A neutral gallium antisite on the aluminum site (site 2 of 2) in InGaAl2N4 (space group P2221, #17) (32-atom cell, from the pure elements) was studied in PET-OMat-S+D3(BJ) (machine-learned potential), where its formation energy equals 1.9 eV. Within GGA-PBE, the neutral hydrogen interstitial in cubic perovskite RbZnF3 (35-atom cell, from the pure elements) is found to have a formation energy of 2.7 eV. Within PET-OMat-S (machine-learned potential), a neutral vacancy on the cadmium sublattice (next to 2 S and 2 Se) in Cd3SSeTe (space group Imm2, #44) (30-atom cell, from the pure elements) is found to have a formation energy of 3.0 eV. A neutral vacancy on the molybdenum sublattice (next to 4 Ag, 4 Ir, 1 Mo and 3 W) in W4Mo2Ir3Ag3 (space group Pm, #6) (24-atom cell, from the pure elements) was studied in GGA-PBEsol, where its formation energy equals 2.0 eV. Within MACE-MPA-0 (machine-learned potential), a neutral tin antisite on the gold site in AuCu3Sn4 (space group C2, #5) (32-atom cell, from the pure elements) is found to have a formation energy of 1.0 eV. Within GGA-PBEsol, neutral interstitial copper in SrCuSb (space group P63/mmc, #194) (24-atom cell, from the pure elements) is found to have a formation energy of 1.6 eV. Within GGA-PBEsol, a neutral vacancy on the tantalum sublattice in TaAsO5 (space group P4/nmm, #129) (28-atom cell, from the pure elements) (remark: doubtful: it includes the strain energy of another functional's geometry) is found to have a formation energy of 19.0 eV. Within PET-OMat-S+D3(BJ) (machine-learned potential), a neutral vacancy on the ruthenium sublattice in B20 RuSi (32-atom cell, Si-rich) is found to have a formation energy of 0.3 eV. A neutral Te-on-Se antisite in a sheet of BiSbSeTe2 (35-atom cell, from the pure elements) was studied in GGA-PBE, where its formation energy equals 0.4 eV. A neutral copper antisite on the sulfur site (next to 1 Li and 3 Zr) in LiCuZr4S8 (space group I-4m2, #119) (28-atom cell, from the pure elements) was studied in RPBE (remark: doubtful: it includes the strain energy of another functional's geometry), where its formation energy equals 4.1 eV. Within PET-OMAD-S (machine-learned potential), the neutral hydrogen interstitial in MnP-type WP (space group Pnma, #62) (32-atom cell, P-rich) is found to have a formation energy of 0.8 eV. Neutral interstitial gold in KAuCl4 (space group P21/c, #14) (24-atom cell, from the pure elements) was studied in MS2 (remark: doubtful: it includes the strain energy of another functional's geometry), where its formation energy equals 1.2 eV. Within LDA, a neutral nitrogen antisite on the aluminum site in wurtzite AlN (36-atom cell, Al-rich) is found to have a formation energy of 13.0 eV. A neutral vacancy on the hafnium sublattice in C15 HfZn2 (24-atom cell, Hf-rich) was studied in GGA-PBEsol, where its formation energy equals 1.7 eV. A neutral B vacancy in antifluorite Be2B (space group Fm-3m) (48-atom cell, Be-rich) was studied in MS2 (remark: doubtful: it includes the strain energy of another functional's geometry), where its formation energy equals 0.4 eV. The neutral hydrogen interstitial in α-LiAlO2 (space group R-3m, #166) (28-atom cell, from the pure elements) was studied in SCAN (remark: doubtful: it includes the strain energy of another functional's geometry), where its formation energy equals 3.8 eV. The neutral hydrogen interstitial in HfZrS2Se2 (space group Pm, #6) (24-atom cell, from the pure elements) was studied in GGA-PBE (remark: doubtful: it includes the strain energy of another functional's geometry), where its formation energy equals 0.8 eV. Neutral interstitial oxygen in B1 MgO (54-atom cell, Mg-rich) was studied in r²SCAN, where its formation energy equals 8.9 eV. The neutral lithium interstitial in CuZnO2 (space group P3m1, #156) (36-atom cell, from the pure elements) was studied in LDA (remark: doubtful: it includes the strain energy of another functional's geometry), where its formation energy equals -1.9 eV. A neutral Al vacancy in ScAlN2 (space group P4/mmm) (64-atom cell, from the pure elements) was studied in PET-OMat-S (machine-learned potential), where its formation energy equals 5.2 eV. Within r²SCAN, a neutral vacancy on the molybdenum sublattice (site 2 of 3) in TiMo3CN3 (space group P3m1, #156) (32-atom cell, from the pure elements) is found to have a formation energy of 4.2 eV. Within WC, a neutral C interstitial in C14 ZrAl2 (space group P63/mmc) (36-atom cell, Al-rich) (remark: doubtful: it includes the strain energy of another functional's geometry) is found to have a formation energy of 1.7 eV. A neutral vacancy on the iridium sublattice in TiIr2Al (space group P4/mmm, #123) (32-atom cell, from the pure elements) was studied in GGA-PBE, where its formation energy equals 2.0 eV. Within GGA-PBEsol, the neutral hydrogen interstitial in MgGaN (space group P4/nmm, #129) (24-atom cell, from the pure elements) is found to have a formation energy of 0.3 eV.